Calculated properties

| Compound | Space group | Theory | Remark | Mixing enthalpy with respect to R3 In4Al2P3As3 and R3 In4Al2P3Sb3 [meV atom⁻¹] |
|---|---|---|---|---|
| In4Al2P3SbAs2 | R3, no. 146 | TPSS | doubtful: it includes the strain energy of another functional's geometry | 5.359 |